## wurtzite AlN with Sc on 27.1% of the cation sites, stress-free, one quasi-random Al35Sc13N48 cell, single domain
GGA-PBEsol results
piezoelectric stress coefficient e33: 2.37 C/m2
piezoelectric stress coefficient e31: -0.74 C/m2
piezoelectric stress coefficient e15: -0.27 C/m2
e31,f piezoelectric coefficient of a substrate-clamped film: -2.15 C/m2

## InGaZnO4 (amorphous, low density, 5.24 g/cm³), Ga atom (bonded to 4 O; 3.96 Å from the defect) at interstitial H (charge -1; as H on metal; nearest metals In at 1.8 Å, In at 1.9 Å, Zn at 2.6 Å, Ga at 2.8 Å and In at 3.4 Å)
HSE06 on r2SCAN geometries results
remark: such values missed their lab check; a learned potential made the glass; usually not the lowest form at this charge; includes a lasting rearrangement of the glass; the sign means little, as η is near 1
⁷¹Ga quadrupole coupling constant (C_Q): -15.4 MHz

## amorphous Ga-Zn oxide (Ga:Zn = 1:2), O atom (of a hydroxyl; neighbours Zn at 1.97 Å (which has 4 O), Zn at 2.01 Å (5 O), Zn at 2.05 Å (4 O); H at 0.980 Å; 0.98 Å from the defect) at interstitial H (charge +1; as a hydroxyl; nearest metals Zn at 2.3 Å, Zn at 2.4 Å, Ga at 2.5 Å, Zn at 2.5 Å and Zn at 2.6 Å)
HSE06 ΔSCF on r2SCAN geometries results
remark: a learned potential made the glass; without the cell's charged background, about 0.2 eV higher per unit of positive charge
XPS chemical shift ΔE_b of the O 1s level relative to its mean in the defect-free film: 1.74 eV

## Ru(EtCp)2 adsorbed on bare Mo(110), associative (non-dissociative) adsorption at 0.89 nm⁻²
r2SCAN+rVV10 results
remark: partly dissociated, with a bond stretched by over 18%
Q_Bader(adsorbate), net: -1.94 e
ΔΦ: -1.49 eV

## initially clean RuAl(110) after adsorption of 12.0 I atoms per nm², A = 1.00 nm² per surface cell
r2SCAN+rVV10 results
remark: a rebuilt layer, which a real surface needn't reach; from a provisional projection; r2SCAN+rVV10's magnetism here may be an artefact
average ICOHP of the I-Ru bonds for added I coordinated to 2 Ru: -1.84 eV
ICOBI_avg (I–Ru) for added I with 2 I–Ru bonds: 0.38

## bare wz-ZnO(10-10) slab, etch step CHF3(g) → CHF2 (on 1 O) + F (on 2 Zn) (CHF3 breaking its C-F bond), 1.34 nm² slab model
rev-vdW-DF2//r2SCAN+rVV10 results
remark: not checked against measurements; a lower path may exist
reaction barrier measured from the adsorbed initial state: 1.95 eV
transition state energy E_TS referenced to the free reactants: 1.52 eV
reverse barrier height: 2.43 eV
overall reaction barrier, taken as the greatest climb from any state to one after it: 1.95 eV

## the reaction Ru(CH3C(CH)C(CH2)CH3)(CO)3* → Ru(CO)3* + CH3C(CH)C(CH2)CH3* on Ru(0001)
optB88-vdW//rev-vdW-DF2 results
remark: the same calculation in rev-vdW-DF2 missed its lab check; the top lies below the separated reactants or products
barrier height from the adsorbed reactant to the transition state: -0.02 eV

## a free-standing (001) film of 6 cation layers cut from brookite (Pbca) TiO2, indexed on a 9.2 × 5.4 × 5.1 Å cell, with 1 × (O replaced by 2 F) on each face per 50 Å² cell
one-shot HSE06 on r2SCAN+rVV10 orbitals and geometries results
remark: not checked against measurements; these methods wrongly put other TiO2 phases below rutile
energy relative to the bulk rutile (P42/mnm) phase and free HF and H2O at 0 K: 68.8 meV per cation
bulk energy of the corresponding polymorph with respect to rutile (P42/mnm): -42.7 meV per cation

## sulfur–zinc neutral-atom pair in isolation, energetically lowest electronic state obtained
scalar-relativistic r2SCAN results
E_HOMO at R = 1.8 Å: -6.04 eV
E_HOMO at R = 2 Å: -5.79 eV

## a-SiO2 slab with 4.1 surface OH per nm², reaction Mo(C6H6)2 → Mo(C6H6)* + C6H6, lateral cell area 1.45 nm², under 10 Pa of gas
transition-state theory on r2SCAN+rVV10 results
remark: this method missed its lab check on sticking probabilities; a lower path may exist; one patch of a glass that a learned potential made; the products lie above the transition state; the slab has a lower form; with estimated vibrations
log₁₀ of the Arrhenius prefactor for the surface reaction starting from the adsorbed state, in s⁻¹, at 250 °C: 12.3
log10 of the rate constant from the adsorbed state in s⁻¹ at 250 °C: -3.1

## indium phosphide (InP), indium-site platinum
r2SCAN+rVV10 results
remark: this charge state isn't settled
Bader charge of the Pt atom in charge state +2: -0.23 e
Bader charge of the Pt atom in charge state -1: -0.34 e

## calcium–technetium neutral-atom pair in isolation, lowest electronic state found, head-on collision, vs. center-of-mass energy
scalar-relativistic PBE0 results
remark: not checked against measurements
classical turning point at 1000 eV: 0.573 Å
classical turning point at 3000 eV: 0.3928 Å